At the PBEsol level, the S(P) defect in NiAs-type aluminium phosphide (#194) (on 1 of 24 sublattice sites) shows a density of states within about 0.4 eV of the Fermi energy of 0.132 states/eV per atom.
According to HSE06, the Mn(Hf) defect in rock-salt hafnium mononitride (12.5% Mn-doped) has a density of states within about 0.4 eV of the Fermi energy of 0.228 states/eV per atom, a spin polarization ratio near the Fermi energy of -9.07 %, a total spin magnetic moment of the cell of 4.312 μ_B and a largest atomic spin magnetic moment of 4.251 μ_B.